Within hybrid DFT (HSE06), a (010) slab of Nb$_{3}$Ru (approx. thickness: 9 Å, orientation: {110} (parent cubic basis), substitution: V for outermost Nb) is found to have a work function of 4.2 eV.

Within r2SCAN+rVV10, the (001) face of La$_{2}$NiAgZn (space group P2$_{1}$/m, No. 11) (13.8 Å thick) is found to have a density of states within about 0.2 eV of the Fermi level of 0.735 states/eV per atom.

Within SevenNet-0 (machine-learned potential), the (001) face of Pd$_{7}$Cu$_{4}$In (space group P$\bar{1}$, No. 2) (6.6 Å thick) is found to have a surface energy of 1.5 J/m².

Within MACE-MPA-0 (machine-learned potential), the (010) face of ordered Zr$_{0.5}$Ti$_{1.5}$N (space group Amm2, No. 38) (6.9 Å thick) is found to have a surface energy of 2.0 J/m².